Computed values

MnHfF6 (R-3) by r2SCAN+U -> volume per atom 16.2 A^3/atom
lithium cobalt rhodium oxide LiCoRhO<sub>4</sub> (Imma) by r²SCAN -> formation energy per atom -1.37 eV per atom
titanium copper nitride Ti<sub>2</sub>CuN (P6<sub>3</sub>/mmc) by r²SCAN -> formation energy per atom -0.99 eV per atom
lithium (Li) (Im-3m) by r²SCAN -> formation energy per atom 0.00 eV per atom